First-principles data

crystal	space group	functional	remark	E_f [eV/atom]
ordered In0.6Al0.4P0.8Sb0.2	No. 8	PBE	doubtful: it includes the strain energy of another functional's geometry	-0.3
ordered PdTe0.5Se0.5S	No. 4	PBEsol	-	-0.3
Be3La2As4	No. 187	AM05	doubtful: it includes the strain energy of another functional's geometry	-0.5
Hf4NbN5	No. 166	LDA	doubtful: it includes the strain energy of another functional's geometry	-2.2